SnBa2Se2S2 (space group P2_1/m) was studied in r2SCAN+rVV10, where its ΔE_hull equals 0.0 meV/atom, its E_coh per atom equals 4.45 eV/atom, its D_calc equals 4.76 g/cm^3 and its formation energy E_f calculated with spin–orbit coupling (SOC) equals -1.668 eV/atom. La2GeRuO8 (space group C2) was studied in r2SCAN meta-GGA, where its ΔE_hull equals 20 meV/atom, its E_coh per atom equals 5.80 eV/atom and its D_calc equals 5.99 g/cm^3. Within r2SCAN meta-GGA, VZn2IO7 (space group Pc) is found to have a ΔE_hull of 0.0 meV/atom, an E_coh per atom of 4.15 eV/atom, a D_calc of 4.90 g/cm^3 and a formation energy E_f calculated with spin–orbit coupling (SOC) of -1.528 eV/atom. Within r2SCAN meta-GGA, Pb2(SeO4)F2 (space group C2/c) is found to have a ΔE_hull of 0.0 meV/atom, an E_coh per atom of 3.92 eV/atom, a D_calc of 7.24 g/cm^3 and a formation energy E_f calculated with spin–orbit coupling (SOC) of -1.468 eV/atom.